Simulation summary

A Nb atom (bonded to 5 Cl, and to O of the surface) of intact adsorbed NbCl5 on silylated SiO2 (α-cristobalite, (101) face) with 2.4 –OSi(CH₃)₃ and 2.4 residual OH per nm² (θ = 0.61 nm⁻²) was studied in r²SCAN+rVV10 (remark: one of several forms of this termination), where its shortest Nb-Cl bond distance equals 2.27 Å, its max. Nb-Cl bond distance equals 2.36 Å, its niobium–oxygen bond distance to the surface equals 2.33 Å and its Δz above the uppermost heavy atom of the adsorbate-free surface equals -1.2 Å.